First-principles data

At the r2SCAN with HSE06 band edges level, S_P in cubic GaAl3P4 (P-43m, #215) (an ordered alloy) (remark: a further charge may be stable; this method missed its lab check) shows a highest stable charge of 1 e and a lowest stable charge of 0.00 e. According to r2SCAN with HSE06 band edges, B_P in tetragonal InAlP2 (P-4m2, #115) has a highest stable charge of 0.00 e and a lowest stable charge of -2 e. According to DFT-HSE06, Ta_i in cubic Mg3CdTe4 (P-43m, #215) (an ordered alloy) (remark: a lower state may be missing; a charge may not be stable; this method missed its lab check) has a highest stable charge of 3 e. At the r2SCAN with HSE06 band edges level, Be_Ti in tetragonal PbTiO3 (remark: a further charge may be stable) shows a highest stable charge of 0.00 e and a lowest stable charge of -2 e.